We ran MS0 on Cs2Ca2H2Cl3F (space group Fmmm) (remark: doubtful: the cell and its end members may not have kept one structure) and found that its E_mix (ref. CsCaHF₂ and CsCaHCl₂, both P4/mmm) is 27.84 meV atom⁻¹.